Computed values

compound	space group	system	functional	remark	result
KNaSrCaBr<sub>6</sub>	R3	-	DFT-LDA	-	volume 32.1 Å³ per atom
TiAl2	Pmmn	(001) surface, 8.4 Å film	PBEsol+DMFT	-	computed band gap 0.00 eV
SrMg5Pd2	Immm	(010) surface, 8.2 Å film	DFT (PBEsol)	doubtful	density of states within about 0.2 eV of the Fermi level 0.484 states/eV per atom
Ga<sub>5</sub>AlAs<sub>4</sub>Sb<sub>2</sub>	Pmm2	-	hybrid DFT (HSE06)	-	lattice constant a 4.132 Å; lattice constant b 4.133 Å; lattice constant c 17.49 Å
MgHf<sub>2</sub>O<sub>5</sub>	Cmcm	(001) surface, t<sub>film</sub> = 10.4 Å	r2SCAN+rVV10	-	ionization potential 5.66 eV
WSi4C5	R3m	Ga substituting for Si (site 4 of 4), 1 in 16	hybrid DFT (HSE06)	doubtful: the cells may differ in a second way, such as a distortion that only some of them made, so their differences needn't come from the stated change	substitution energy 1.73 eV
BiSO<sub>3</sub>F	P2<sub>1</sub>/m	(010) surface, t<sub>film</sub> = 14.2 Å	DFT-LDA	doubtful: it includes the strain energy of another functional's geometry	surface energy 0.41 J/m²
Ba<sub>3</sub>Ag<sub>3</sub>Al<sub>2</sub>CdGe<sub>6</sub>	F222	-	PET-OMAD-S (machine-learned potential)	-	highest zone-centre vibration of the computed cell 253.8 cm⁻¹; energy of mixing from BaAgAlGe2 and BaAgCdGe2 in the I-4m2 structure -8.008 meV/atom
Fe-langasite Ba<sub>3</sub>Fe<sub>3</sub>Si<sub>2</sub>TaO<sub>14</sub>	-	neutral Si interstitial (Si<sub>i</sub>), 46-atom simulation cell	hybrid DFT (HSE06)	not the ground state	net spin moment of the cell 26 μB; largest spin moment on one atom 4.007 μB
CdZn<sub>2</sub>O<sub>3</sub>	I-4m2	(100) surface, t<sub>film</sub> = 9.9 Å	r2SCAN+D4	-	ionization potential 5.80 eV
YPt<sub>2</sub>Cu	I4/mmm	(100) surface, t<sub>film</sub> = 8.2 Å	DFT (r2SCAN)	-	work function 3.69 eV
Hf5Zn	Cmmm	-	hybrid DFT (HSE06)	-	computed band gap 0.00 eV
RhPtPd<sub>4</sub>	C2/m	(001) surface, t<sub>film</sub> = 8.4 Å	HSE12	-	work function 5.20 eV
Mg<sub>2</sub>MnCdS<sub>2</sub>Te<sub>2</sub>	Cm	-	TASK	-	largest spin moment on one atom 4.556 μB
PtAgCu2	R-3m	Co substituting for Pt, 12.5% Co	DFT (r2SCAN)	doubtful	net spin moment of the cell 2.289 μB
YTiPd6	Pmm2	-	HSE12s	-	density of states within about 0.4 eV of the Fermi level 0.340 states/eV per atom
ordered LaIn<sub>0.2</sub>Al<sub>0.8</sub>	P4/mmm	Zn replacing Al (Zn<sub>Al</sub>) (site 2 of 2), on 1 of 16 sublattice sites	DFT (r2SCAN)	-	lattice constant a 3.858 Å; lattice constant c 18.94 Å; mean distance from the doped site to its 8 nearest neighbours 3.275 Å; change in volume per atom -0.600 %
CaPt<sub>3</sub>B	P4mm	S replacing B (S<sub>B</sub>), on 1 of 8 sublattice sites	DFT (r2SCAN)	-	density of states within about 0.4 eV of the Fermi level 0.295 states/eV per atom
CaCrMoO₆	Cm	-	PBEsol+DMFT	-	largest lasting moment of a d shell in the paramagnet 1.866 μB; largest instantaneous moment of a d shell 2.280 μB
Fe<sub>3</sub>Ni<sub>2</sub>	Pmna	-	EAM (force field)	-	lowest optical phonon at the zone centre (negative if imaginary) -42.78 cm⁻¹
eldfellite (NaFeS<sub>2</sub>O<sub>8</sub>)	-	Ru replacing Fe (Ru<sub>Fe</sub>), on 1 of 4 sublattice sites	MS-PBEl	not the ground state	computed gap between filled and empty levels 0.086 eV
VWPd<sub>4</sub>	P4/mmm	(110) surface, t<sub>film</sub> = 7.7 Å	r2SCAN+SOC	-	work function 4.58 eV
In3Ga2P4As	Cm	Pb substituting for Ga (site 2 of 2), 1 in 6	DFT (PBEsol)	doubtful	substitution energy 1.62 eV
CuHg<sub>2</sub>BS<sub>4</sub>	I-4	(100) surface, t<sub>film</sub> = 5.4 Å	r2SCAN+rVV10	-	surface energy 0.71 J/m²